First-principles data

[r2SCAN+rVV10] VNi3(001) on a BaWO4(112) substrate, fit 2 (remark: this method failed a lab check: work of separation): work of separation W_sep = 2.11 J/m2
[HSE06 with spin–orbit coupling] junction between In0.0625Ga0.9375As0.125Sb0.875 and In0.125Al0.4375Ga0.4375Sb, strained to GaSb (001): conduction band offset (second layer relative to the first layer) = 0.559 eV, valence band offset (first layer relative to the second layer) = 0.117 eV, calculated band gap of the first layer = 0.403 eV, calculated band gap of the second layer = 1.08 eV
[r²SCAN] ZrC–AlGaAs2(110) interface: specific interface energy γ_i = 0.516 J/m2
[r2SCAN+rVV10 with HSE06 band edges] orthorhombic perovskite BaTiO3(100) grown on BaS(100): valence band offset (film relative to the substrate) = -1.46 eV, conduction band offset (film relative to the substrate) = -1.01 eV
[r2SCAN+rVV10] P3112 V6C5(0001) on P63/mmc Ti(0001): work of separation W_sep = 6.40 J/m2, shortest nearest-neighbor distance across the interface = 2.08 Å, contact potential difference = 0.802 eV
[r2SCAN+rVV10 with HSE06 band edges] Pt(100)/SrBi2Ta2O9(100) interface (remark: this method failed a lab check: a barrier's change between two metals on one substrate): n-type SBH = 1.55 eV, p-type SBH = 2.19 eV; vs lab value: Pt on SrBi2Ta2O9: Schottky barrier for electrons 0.9 eV (film, at 3 V bias, lowered by image field, current-voltage J(V))
[r2SCAN+rVV10] KCl(001) (rock salt type)/Pd(111) interface: interface spacing = 2.72 Å
[r2SCAN+rVV10 with HSE06 band edges] P4/nmm BiOI(001) on F-43m BN(100): valence band offset (film relative to the substrate) = -0.737 eV, conduction band offset (film relative to the substrate) = -4.52 eV
[a dielectric-dependent hybrid with spin–orbit coupling] AgNb0.75Sb0.25O3/Ca0.5Pb0.5SnO3 on SrTiO3(001) (remark: this method failed a lab check: barrier for electrons): conduction band offset (second layer relative to the first layer) = 1.26 eV
[r²SCAN] GaN–amorphous Hf0.7Sc0.3O1.13N0.48 interface (remark: a learned potential made the glass): insulator density = 8.12 g/cm^3, electronic dielectric constant of the gate insulator = 5.14
[r²SCAN] La3CS2 [#70] (remark: the crystal is unstable): energy liberated by reaction with solid Al = 1.08 eV per Al atom
[r2SCAN+rVV10 with HSE06 band edges] NiAl(110)/TeO3(12-32) interface (remark: this method failed a lab check: a barrier's change between two metals on one substrate): n-type SBH = -0.381 eV, p-type SBH = 3.53 eV